An In atom (bonded to 6 O; 2.64 Å from the defect) at interstitial H (charge +1; as a hydroxyl; nearest metals In at 2.6 Å, In at 2.6 Å, Zn at 2.8 Å, Ga at 3.0 Å and Ga at 3.0 Å) in amorphous InGaZnO4 of low density (5.53 g/cm³) was studied in HSE06 on r2SCAN geometries (remark: such values missed their lab check, which had only other elements; a learned potential made the glass; the sign means little, as η is near 1), where its ¹¹⁵In NMR quadrupolar coupling parameter C_Q equals 200 MHz.